Calculated properties

According to rev-vdW-DF2, Mo₃Se₅Te (space group Cm, #8) (remark: doubtful) has an effective mass of electrons of 0.59 m_e. According to optB86b-vdW, C8H6N2O2S4 (space group P-1) (at 0.5 GPa) has an effective mass of electrons of 0.97 m_e. According to r2SCAN+D4, C₁₀H₁₀Br₆IN₂P (space group C2/m, #12) has an effective mass of electrons of 0.82 m_e. At the optB88-vdW level, InSeI (space group P3m1) (on the lattice of InSeBr) shows an effective mass of electrons of 0.30 m_e.